ZrO2 (space group P42/nmc) (-0.5% uniaxial strain along [001]) was studied in PW91, where its mean electron effective mass equals 0.76 m_e.
Within LDA, strontium tungsten oxide (Sr3W2O9) (space group #167) is found to have a mean electron effective mass of 3.11 m_e.
barium strontium magnesium antimonide (BaSrMg4Sb4) (space group #164) (lattice parameters set to BaSrMg4Bi4 values) was studied in PBE, where its mean electron effective mass equals 0.34 m_e.
scandium gallium aluminum nitride (ScGaAl2N4) (space group #8) (at 5 GPa) was studied in PBEsol, where its mean electron effective mass equals 0.29 m_e.
Within GFN1-xTB (tight binding), SiGe (space group #11) (under biaxial strain of +1.2% in the (001) plane) (remark: doubtful: the gap is so narrow that the bands may be inverted) is found to have a mean electron effective mass of 0.20 m_e.
21R-SiC (under biaxial strain of +0.5% in the (11-20) plane) was studied in GFN1-xTB (tight binding) (remark: doubtful), where its mean electron effective mass equals 0.59 m_e. Experiment gives unstrained SiC (phase not stated) an electron mass of 0.6 m_e.
Sb3AsSe3 (space group #160) was studied in PBE+D3(BJ) (remark: doubtful), where its mean electron effective mass equals 1.60 m_e.
Within PBEsol, an ultrathin sheet of Sn3Se4S2 (uniaxial strain of +1% in the sheet plane, transverse to the shortest primitive vector) is found to have a mean electron effective mass of 0.33 m_e.
Within PBEsol, an ultrathin sheet of Sb2SeTe2 is found to have a mean electron effective mass of 0.10 m_e.
Within LDA, cesium tin fluoride (Cs2SnF6) (space group #164) is found to have a mean electron effective mass of 0.62 m_e.
Within PBE, magnesium zinc oxide (Mg2ZnO3) (space group #164) is found to have a mean electron effective mass of 0.30 m_e.
Within PBE, Cd6Te5Se (space group #157) (+2.4% biaxial strain parallel to (0001), zero out-of-plane strain) is found to have a mean electron effective mass of 0.04 m_e.
Within LDA, tantalum niobium vanadium oxide (TaNb2VO10) (space group #6) (remark: doubtful) is found to have a mean electron effective mass of 2.12 m_e.
TeBr2 (space group P42/mnm) (at 1 GPa) was studied in LDA (remark: doubtful), where its mean electron effective mass equals 0.31 m_e.
Within AM05, potassium yttrium titanium oxide (KYTi2O6) (space group #123) (at 3 GPa) is found to have a mean electron effective mass of 0.55 m_e.
Within PBEsol, scandium indium nitride (Sc4InN5) (space group #12) is found to have a mean electron effective mass of 0.41 m_e.
Within MS2, ZrGeSi2O8 (space group #5) is found to have a mean electron effective mass of 0.62 m_e.
SnSi4Ge5 (space group #119) was studied in r²SCAN, where its mean electron effective mass equals 0.29 m_e.
GeSiO4 (space group #173) (at 3 GPa) was studied in PBEsol, where its mean electron effective mass equals 1.02 m_e.
Hf3Si3N8 (space group #5) was studied in PBEsol, where its mean electron effective mass equals 0.63 m_e.
Within rSCAN, rhenium silver chloride (ReAg2Cl6) (space group #148) (remark: not the ground state; doubtful) is found to have a mean electron effective mass of 1.35 m_e.
Cd4SeTe3 (space group P3m1) was studied in PBE, where its mean electron effective mass equals 0.05 m_e.
Within PBEsol, SnGeSi3 (space group #8) (remark: doubtful: the gap is so narrow that the bands may be inverted) is found to have a mean electron effective mass of 0.24 m_e.
SiO2 (space group P6222) (+1% uniaxial strain along [0001]) was studied in PBEsol, where its mean electron effective mass equals 0.52 m_e. Experimentally, SiO2 (amorphous) has an electron mass of 0.5 m_e (film, tunnelling effective mass, thermally grown thin oxide, Fowler-Nordheim tunnelling).
BiBr (space group C2/m) was studied in r2SCAN+rVV10, where its mean electron effective mass equals 0.22 m_e.
Ca2PI (space group #166) (+1.2% strain applied along the [11-20] axis) was studied in GLLB-SC (remark: doubtful), where its mean electron effective mass equals 0.49 m_e.
Within PBE, an ultrathin sheet of SnGeSe2 (isotropic in-plane strain of +4%) is found to have a mean electron effective mass of 0.24 m_e.
lithium gallium aluminum oxide (Li2GaAlO4) (space group #12) (+3% biaxial strain parallel to (010), zero out-of-plane strain) was studied in PBEsol, where its mean electron effective mass equals 0.44 m_e.
CdPbSe2 (space group R-3m) was studied in PBEsol (remark: doubtful: the gap is so narrow that the bands may be inverted), where its mean electron effective mass equals 0.19 m_e.
ilmenite-type ZnGeO3 (space group #148) (-1% strain applied along the [1-100] axis) was studied in PBE, where its mean electron effective mass equals 0.22 m_e.
Within r²SCAN, CdHgZn2S4 (space group P3m1) (+3% biaxial strain in the (0001) plane) is found to have a mean electron effective mass of 0.14 m_e.
Within PBE, silver selenide (AgSe) (space group #62) is found to have a mean electron effective mass of 0.44 m_e.